Computed values

* tetragonal MgSe (space group P42/mnm): HSEsol atomic volume 27.0 Å3/atom